DFT results

We ran r²SCAN+rVV10 on the (112) surface of Na2CdSnS4 (I-4) and found that its E_surf is 0.54 J/m².
When Ir1 V7 (Im-3m) is calculated with DFT-r2SCAN, the compression modulus is 226 GPa.